formula & symmetry & functional & calculated direct bandgap E$_g$,dir (G0W0 with SOC) [eV] & calculated energy difference between the lowest direct and fundamental quasiparticle gaps (G₀W₀ including spin–orbit coupling) [eV] \\
\hline
Pb1 S4 Tl2 Zr1 & C2/c & G0W0 from r²SCAN (with r²SCAN's spin-orbit coupling added) & 2.42 & 0.89 \\
Ba1 Ca1 Sn1 & Pnma & G0W0 from r²SCAN (with r²SCAN's spin-orbit coupling added) & 0.75 & 0.06 \\
tristrontium aluminate (Sr$_3$Al$_2$O$_6$) & R3 & G0W0 from r²SCAN (with r²SCAN's spin-orbit coupling added) & 6.20 & 0.08 \\
Cd2 Si1 Te4 & I-42m & G0W0 from r²SCAN (with r²SCAN's spin-orbit coupling added) & 2.40 & 0.00 \\